{"compound": "SrAuP", "space_group": "P-6m2", "system": "point defect Ba_{Sr} (site 1 of 2), 1 in 12", "method": "PBEsol", "substitution energy [eV]": 0.10}
{"compound": "Bi2SSeI2", "system": "point defect Br_{I} (site 2 of 2) in a sheet, 1 in 12", "method": "SevenNet-0 (machine-learned potential)", "substitution energy [eV]": -0.37}
{"compound": "Hf4O", "space_group": "Pm-3m", "system": "point defect Ti_{Hf} (14-fold site), 1 in 32", "method": "HSE06", "remark": "doubtful: it includes the strain energy of another functional's geometry", "substitution energy [eV]": 0.13}
{"compound": "Y3Cu8Ga", "space_group": "Cm", "system": "Ag substituting for Cu (site 2 of 4), 1 in 24", "method": "HSE06", "remark": "doubtful: it includes the strain energy of another functional's geometry", "substitution energy [eV]": 0.09}
{"compound": "Fe3Ni", "space_group": "I4/mmm", "system": "point defect Cu_{Fe} (site 1 of 2), 1 in 27", "method": "r2SCAN", "substitution energy [eV]": 0.32}
{"compound": "W3VS7Te", "space_group": "P3m1", "system": "point defect Sb_{W} (site 1 of 3), 1 in 12", "method": "rVV10", "substitution energy [eV]": 4.94}
{"compound": "Zr5TiN6", "space_group": "C2/m", "system": "point defect Hf_{Zr} (site 1 of 3), 1 in 15", "method": "mBEEF", "remark": "doubtful: it includes the strain energy of another functional's geometry", "substitution energy [eV]": 0.01}
{"compound": "CuIn5", "space_group": "I4/mcm", "system": "Pt substituting for Cu, 1 in 4", "method": "PET-OMat-S (machine-learned potential)", "substitution energy [eV]": -1.36}
{"compound": "beta-B3Si", "system": "point defect Rh_{Si} (site 1 of 2), 1 in 8", "method": "AM05", "remark": "doubtful: it includes the strain energy of another functional's geometry", "substitution energy [eV]": 1.57}
{"compound": "YTl2InBr6", "space_group": "R3", "system": "point defect Pb_{Tl} (site 2 of 2), 1 in 6", "method": "PBEsol", "substitution energy [eV]": 1.61}
{"compound": "Sc2InAl3N6", "space_group": "P-3m1", "system": "point defect Si_{Al} (site 2 of 2), 1 in 12", "method": "r2SCAN", "substitution energy [eV]": 2.38}
{"compound": "PdNi2Sn", "space_group": "P4/mmm", "system": "point defect Zn_{Pd}, 1 in 8", "method": "PBEsol", "substitution energy [eV]": 0.29}
{"compound": "1T'-tantalum ditelluride", "system": "point defect As_{Te} (site 2 of 3), 1 in 18", "method": "optB88-vdW", "remark": "doubtful: it includes the strain energy of another functional's geometry", "substitution energy [eV]": 0.43}
{"compound": "D019 MoIr3", "system": "point defect La_{Mo}, 1 in 6", "method": "HSE06", "substitution energy [eV]": 1.67}
{"compound": "ZrV2B2", "space_group": "I4/mmm", "system": "point defect Ta_{V}, 1 in 10", "method": "N12", "substitution energy [eV]": 0.70}
{"compound": "Cu2CdSnS2Se2", "space_group": "Fmm2", "system": "Te substituting for Se, 1 in 8", "method": "r²SCAN+D3(BJ)", "substitution energy [eV]": 0.60}
{"compound": "ZrCuAl2", "space_group": "C2/m", "system": "point defect Ta_{Zr} (16-fold site), 1 in 9", "method": "r2SCAN", "substitution energy [eV]": 0.82}
{"compound": "hexagonal molybdenum ditelluride", "system": "point defect Ir_{Mo}, 1 in 8", "method": "rVV10", "remark": "doubtful: it includes the strain energy of another functional's geometry", "substitution energy [eV]": 1.47}
{"compound": "PdSe2", "space_group": "Pa-3", "system": "Hf substituting for Pd, 1 in 8", "method": "TM", "remark": "doubtful: it includes the strain energy of another functional's geometry", "substitution energy [eV]": -1.55}
{"compound": "NaGeSbO5", "space_group": "C2/c", "system": "point defect S_{O} (site 2 of 3), 1 in 20", "method": "r2SCAN", "substitution energy [eV]": 3.14}
{"compound": "WTiSiC3", "space_group": "P3m1", "system": "N substituting for C (next to 1 Ti and 3 W), 1 in 12", "method": "PET-OMAD-S (machine-learned potential)", "substitution energy [eV]": -1.71}
{"compound": "bismuth dioxide (BiO2)", "space_group": "C2/c", "system": "point defect Zr_{Bi} (6-fold site), 1 in 12", "method": "PET-MAD-S 1.6 (machine-learned potential)", "substitution energy [eV]": -6.85}
{"compound": "Ca2PtGe3", "space_group": "P6/mmm", "system": "La substituting for Ca (next to 8 Ge and 4 Pt), 1 in 8", "method": "r²SCAN+SOC", "remark": "doubtful: it includes the strain energy of another functional's geometry", "substitution energy [eV]": -0.65}
{"compound": "IrCo2Cu2Al5", "space_group": "C2/m", "system": "point defect Ga_{Al} (next to 3 Al, 3 Co, 3 Cu and 2 Ir), 1 in 15", "method": "SG4", "substitution energy [eV]": 0.34}